First-principles data

HSE06+D3 gives an atomically thin sheet of HfZrS₂Se₂ (P2₁/m, no. 11) (1L) an average nearest-neighbor distance of 2.580 Å, a distance between the outermost atomic planes of 3.183 Å, a cell length a of 3.704 Å and a b-axis length of 6.408 Å. r2SCAN predicts that ZrNb₂N (100) (P4/nmm, no. 129) (6.6 Å thick) has an average nearest-neighbor distance of 2.279 Å, a height difference between the highest and lowest nuclei in the film of 5.077 Å and a shortest nearest-neighbor distance of 1.953 Å. r2SCAN gives CaCu₂Si (112̄0) (R3̄m, no. 166) (6.1 Å thick) an average nearest-neighbor distance of 2.491 Å, a height difference between the highest and lowest nuclei in the film of 4.278 Å and a shortest nearest-neighbor distance of 2.363 Å. r2SCAN predicts that Ti₅RhSb₂ (101) (I4/mcm, no. 140) (9.2 Å thick) has an average nearest-neighbor distance of 2.587 Å, a height difference between the highest and lowest nuclei in the film of 8.170 Å and a shortest nearest-neighbor distance of 2.353 Å. r2SCAN gives the (100) surface of Pt2CuZn (I4/mmm) (5.9 Å film) an average nearest-neighbor distance of 2.610 Å, a height difference between the highest and lowest nuclei in the film of 4.032 Å and a shortest nearest-neighbor distance of 2.569 Å. r2SCAN+D3(BJ) predicts that a sheet of USb2O6 (C2/m) (1 layer) has an average nearest-neighbor distance of 1.919 Å, a distance between the outermost atomic planes of 3.197 Å, a cell length a of 4.011 Å and a b-axis length of 13.32 Å. HSE06 predicts that K2PtCl6-type rubidium hexachlorohafnate (111) (5.8 Å thick) has an average nearest-neighbor distance of 2.672 Å, a height difference between the highest and lowest nuclei in the film of 2.819 Å and a shortest nearest-neighbor distance of 2.458 Å. r2SCAN gives MgY₂Rh₃ (101̄0) (P3̄m1, no. 164) (4.0 Å thick) an average nearest-neighbor distance of 2.604 Å, a height difference between the highest and lowest nuclei in the film of 4.220 Å and a shortest nearest-neighbor distance of 2.492 Å. r2SCAN+D3(BJ) gives an atomically thin sheet of HfZrS₄ (C2/m, no. 12) (1L) an average nearest-neighbor distance of 2.549 Å, a distance between the outermost atomic planes of 2.893 Å, a cell length a of 3.660 Å and a b-axis length of 12.67 Å. r2SCAN gives the (110) surface of Bi3Te2Se2 (C2/m) (8.3 Å film) an average nearest-neighbor distance of 2.829 Å, a height difference between the highest and lowest nuclei in the film of 6.818 Å and a shortest nearest-neighbor distance of 2.686 Å. r2SCAN predicts that the (001) surface of V2Ni13 (P-1) (12.3 Å film) has an average nearest-neighbor distance of 2.405 Å, a height difference between the highest and lowest nuclei in the film of 10.97 Å and a shortest nearest-neighbor distance of 2.358 Å. HSE06 predicts that γ-tellurium(IV) oxide (100) (P2₁2₁2₁, no. 19) (8.6 Å thick) has an average nearest-neighbor distance of 1.858 Å, a height difference between the highest and lowest nuclei in the film of 9.831 Å and a shortest nearest-neighbor distance of 1.781 Å.